Formula	System	Theory	Remark	NQCC C_Q for ¹⁷O [MHz]
amorphous In-Ga-Zn oxide (In:Ga:Zn = 1:2:1)	O atom (bonded to 3 Ga at 1.84 to 1.92 Å), defect-free, quenched sample 2	r2SCAN with semicore states	such values missed their lab check; a learned potential made the glass	4.30